According to r²SCAN, Ti5Si2Te2 (space group Cmce) has an absorption cross section per unit volume of a small sphere in water from 400 to 700 nm of 17 μm²/μm³ and an absorption cross section per unit volume of a small sphere in water from 700 to 1350 nm of 6.1 μm²/μm³.

According to r2SCAN+rVV10, LiHgOCl (space group Pmma) has an effective electron mass in the a direction of 0.46 m_e, an electron m* (∥ c) of 0.55 m_e and an electron effective mass along b of 0.97 m_e.